First-principles data

intermetallic Mg2TiSn in No. 123 by AM05 -> N(E) within ~0.2 eV of EF 0.621 states/eV per atom, average electron speed at the Fermi level 3.756 10⁵ m/s
intermetallic TaZnGaMg in No. 119 by DFT-HSE06 -> N(E) within ~0.2 eV of EF 0.689 states/eV per atom, average electron speed at the Fermi level 3.953 10⁵ m/s, modulus of rigidity (Hill average) 51.34 GPa, Young's modulus E in the Hill approximation 133.0 GPa, stiffness matrix element C11 160.6 GPa, stiffness matrix element C12 65.61 GPa
intermetallic PdRhIn2 in No. 225, on the lattice of PdNiIn2 by OFR2 -> N(E) within ~0.2 eV of EF 0.508 states/eV per atom, average electron speed at the Fermi level 6.801 10⁵ m/s
intermetallic Nb7Ir in No. 139 by DFT-PBEsol -> N(E) within ~0.2 eV of EF 0.672 states/eV per atom, modulus of rigidity (Hill average) 79.51 GPa, Young's modulus E in the Hill approximation 211.8 GPa, stiffness matrix element C11 308.5 GPa, stiffness matrix element C12 182.1 GPa, stiffness matrix element C13 143.2 GPa
L10 PdCu in P4/mmm by DFT-HSE06 -> N(E) within ~0.2 eV of EF 0.209 states/eV per atom, average electron speed at the Fermi level 9.392 10⁵ m/s
L12 TaRh3 in No. 221, +2.4% uniaxial strain along [001] by DFT-PBEsol -> N(E) within ~0.2 eV of EF 0.539 states/eV per atom, average electron speed at the Fermi level 5.219 10⁵ m/s, E(ε) − E(0) 8.587 meV per atom, uniaxial stress (tension positive) 7.998 GPa
Mo2 S5 Se1 Ti1 in No. 8 by DFT-PBEsol -> N(E) within ~0.2 eV of EF 0.321 states/eV per atom
Ti6Ga2C (titanium gallium carbide) in No. 189 by r2SCAN+SOC -> N(E) within ~0.2 eV of EF 0.600 states/eV per atom
Mo2SSeTe2 in Pm by LDA+SOC -> N(E) within ~0.2 eV of EF 0.314 states/eV per atom
AgCu4Sn in F-43m by DFT-HSE06 -> N(E) within ~0.2 eV of EF 0.339 states/eV per atom
VGe2 in I4/mmm by MS2 -> N(E) within ~0.2 eV of EF 0.414 states/eV per atom, average electron speed at the Fermi level 5.063 10⁵ m/s
HgGaS2 in I4/mcm by DFT-PBEsol -> N(E) within ~0.2 eV of EF 0.289 states/eV per atom, modulus of rigidity (Hill average) 17.02 GPa, Young's modulus E in the Hill approximation 45.04 GPa, stiffness matrix element C11 68.85 GPa, stiffness matrix element C12 37.37 GPa, stiffness matrix element C13 17.55 GPa